Calculated properties

## clean rutile TiO₂ (110) surface, ordered monolayer of the amine C6H7N (R-NH2 → RNH2*, R = phenyl), Γ = 3.49 molecules nm⁻², 2/cell
optB88-vdW on rev-vdW-DF2 geometries results
remark: this kind of calculation missed its lab check; sensitive to the slab's thickness; such changes were mostly too negative
ΔΦ (vacuum level shift, no band bending): -1.85 eV

## bare θ-TaN(0001), ending in Ta, ordered monolayer of the phosphonic acid C18H39O3P (R-PO(OH)2 → RPO3H* + ½ H2, R = octadecyl), 3.36 molecules per nm², 1 per cell
optB88-vdW on rev-vdW-DF2 geometries results
remark: this kind of calculation missed its lab check; such changes were mostly too negative; noisy by about 0.05 eV; a packing that reacted further is lower, so the layer may not last
work function shift ΔΦ on coating: -3.01 eV

## (0001) face of 4H-SiC fully covered with OH, one on each surface Si atom, ordered monolayer of the aminosilane C8H21NSi (O-H* + R-SiMe2(NMe2) → O-SiMe2R* + HNMe2, R = butyl), Γ = 2.44 molecules nm⁻², 1/cell
BEEF-vdW on rev-vdW-DF2 geometries results
remark: this kind of calculation missed its lab check; on the hexagonally stacked one of this polytype's two terraces; such changes were mostly too negative; the uncoated slab has two close forms, which differ in work function
ΔΦ (vacuum level shift, no band bending): -0.24 eV

## bare Ir(111), ordered monolayer of the carboxylic acid C13H23F3O2 (R-COOH → RCOO* + ½ H2, R = 12,12,12-trifluorododecyl), 4.49 molecules per nm², 2 per cell
r2SCAN+rVV10 on rev-vdW-DF2 geometries results
remark: this kind of calculation missed its lab check; such changes were mostly too negative
work function shift ΔΦ on coating: -0.17 eV